[PBEsol] MnPt3Cu in Cmcm (remark: not the ground state): net magnetic moment μ = 0.74 μB per atom
[HSE06] Ca2SrFeO6 in I4/m (remark: doubtful: the run may have ended in a false, metastable or unconverged electronic or spin state): net magnetic moment μ = 0.27 μB per atom
[PBEsol] U3O8 in P-31m: net magnetic moment μ = 0.18 μB per atom
[r2SCAN] CoPtCu4(10-10) in P-3m1, 9.0 Å thin film: net magnetic moment μ = 0.32 μB per atom
[r2SCAN] Fe4Cu2Al3Ga3 in I4/mmm: net magnetic moment μ = 0.59 μB per atom
[HSE06] Mn2CoZn(110) in F-43m, 4.0 Å thin film: net magnetic moment μ = 2.58 μB per atom
[r2SCAN] La2Fe3 in P-3m1, (10-10) surface, 10.5 Å film: net magnetic moment μ = 1.05 μB per atom
[PBEsol] GdB2(11-20) in P6/mmm, 6.5 Å thin film: net magnetic moment μ = 2.35 μB per atom
[BLYP] TiAl3-type VPd3(100), 7.6 Å thin film (remark: not the ground state): net magnetic moment μ = 0.47 μB per atom
[HISS] Pt5Ni7 in C2/m, (001) surface, 5.5 Å film (remark: doubtful: the cells may be in different spin or electronic states, so their differences needn't come from the stated change): net magnetic moment μ = 0.69 μB per atom
[LDA] Nb4VSn2(0001) in R-3m, 13.1 Å thin film: net magnetic moment μ = 0.00 μB per atom
[HSE06] NaCrSe2(11-20) in R3m, 3.7 Å thin film: net magnetic moment μ = 0.75 μB per atom
[PBEsol] CoPd5(100) in Cmmm, 5.7 Å thin film: net magnetic moment μ = 0.65 μB per atom
[PBEsol] Co2Pt, thin film exposing the (110) face, t_film ≈ 7 Å, surface ∥ parent {100}_cubic, outermost Co → Rh: net magnetic moment μ = 0.86 μB per atom
[PBEsol] Ir2Pt2Ni3 in C2/m: net magnetic moment μ = 0.23 μB per atom
[PBEsol] perovskite YVO3(001) in Pnma, 10.4 Å thin film: net magnetic moment μ = 0.40 μB per atom
[HSE06] CaV2O5 in Cmcm: net magnetic moment μ = 0.25 μB per atom
[LDA] Fe5Ir4 in I4/mmm (remark: not the ground state): net magnetic moment μ = 1.10 μB per atom
[r2SCAN] Mo4CoGaSe5S3 in Cm: net magnetic moment μ = 0.14 μB per atom
[HSE06] Ru4Co, (0001) film, about 11 Å thick ({111} on the underlying cubic axes), with Fe for the outermost Ru (remark: doubtful): net magnetic moment μ = 2.24 μB per atom
[HSE06] HfMoO4(110) in I41/amd, 7.0 Å thin film (remark: doubtful: two programs disagree under PBEsol): net magnetic moment μ = 0.33 μB per atom
[HSEsol] HfIrCoIn(110) in F-43m, 4.5 Å thin film: net magnetic moment μ = 0.21 μB per atom
[HSE06] Cs2ReFBr5(100) in I4mm, 3.7 Å thin film (remark: not the ground state): net magnetic moment μ = 0.33 μB per atom
[r2SCAN] Co in Fm-3m: net magnetic moment μ = 1.85 μB per atom [measured: saturation moment per atom = 1.745 μB (cubic, 0 K, absolute saturation)]